Task: estimate the hybrid DFT (HSE06) result for the tin-carbon pair (Sn(Si)–Cᵢ) in silicon (Si) (charge +1, spin 1/2, about Cs symmetry, nucleus: Si with 1 C at 1.82 Å and 3 Si at 2.34 to 2.40 Å, 1.82 Å from the atom with the most spin) (remark: sensitive to the k-mesh).
Answer: net unpaired spin inside the atomic Voronoi polyhedron 0.015 electrons, atomic s spin population ρ_s (PAW sphere) -0.003 electrons, p-orbital spin population in the atom's PAW sphere -0.008 electrons and d-orbital spin population in the atom's PAW sphere 0.011 electrons

Q: What does DD-PBE0 on HSE06 geometries give for the titanium-vacancy pair (Ti(Si)–Vac(C)) in 4H-silicon carbide (4H polytype, charge -1, spin 1/2, on the hexagonal site of C and the quasi-cubic site of Si, about Cs symmetry, nucleus: Si with 4 C at 1.85 to 1.89 Å, 3.12 Å from the atom with the most spin, mean of 2 alike)?
A: The net unpaired spin inside the atomic Voronoi polyhedron is 0.009 electrons.

Task: estimate the r²SCAN on HSE06 geometries result for the nitrogen-silicon pair (N(O)–Si(Hf)) in monoclinic hafnium oxide (P2₁/c) (charge +2, spin 1/2, on the O site with 3 Hf at a mean 2.08 Å, about C1 symmetry, nucleus: Hf with 7 O at 2.03 to 2.28 Å, 4.37 Å from the atom with the most spin).
Answer: net unpaired spin inside the atomic Voronoi polyhedron 0.004 electrons